Simulation summary

Crystal	Symmetry	System	Method	Change in cell volume [%]
Ga$_4$TeSe$_3$	P3m1, trigonal	at 3 gigapascals	PBE+D3(BJ)	-7.442